compound; space group; theory; result
NaMnHfS₄; Cm; DFT (r2SCAN); calculated band gap with SOC 0.00 eV
Er2Be2GeO7; P-421m; DFT (r2SCAN); "bulk/shear modulus ratio 1.89; longitudinal speed of sound 6.47 km/s; shear sound velocity 3.60 km/s; Debye sound velocity vD 4.01 km/s; Debye temp. 543 K; minimum lattice thermal conductivity 1.6 W/(m K)"
LiV₄OF₁₁; P1; r²SCAN+U; me* 8.50 mₑ
Y₂Pt₆B; P3̄m1; DFT (r2SCAN); DOS at the Fermi level 0.16 per eV per atom
Cs₂Ag₂USe₄; C2/m; r²SCAN+rVV10; "electric field gradient Vzz at Cs -6.71 ×10²¹ V/m²; EFG asymmetry parameter η at the Cs site 0.15; size of the Cs NMR quadrupolar coupling CQ 0.556 MHz; frequency of the uppermost Cs NQR line 0.119 MHz; electric field gradient Vzz at Ag -1.22 ×10²¹ V/m²; EFG asymmetry parameter η at the Ag site 0.83"
Sr2RhO4; I41/acd; DFT (r2SCAN); "plasma frequency 2.00 eV; root-mean-square Fermi velocity 2.37 ×10⁵ m/s; ρλ 31.8 ×10⁻¹⁶ Ω m²; smallest intraband plasma frequency 0.21 eV; largest principal value of ωp 2.44 eV; product of resistivity and electron mean free path along the most favourable axis 21.3 ×10⁻¹⁶ Ω m²"
HfCuAu; P4/mmm; DFT (r2SCAN); "second-order elastic constant C11 170 GPa; second-order elastic constant C12 161 GPa; second-order elastic constant C13 131 GPa; second-order elastic constant C33 259 GPa; second-order elastic constant C44 66.8 GPa; second-order elastic constant C66 110 GPa"
MnPd₃O₈; R3̄m; r²SCAN shifted to the HSE06 gap; "static refractive index n(0) 2.64; electronic part of the relative permittivity (εel) 6.97; index of refraction at 589 nm 2.85; static electronic birefringence 0.056; birefringence Δn at 589 nm 0.061; V-number 9.4"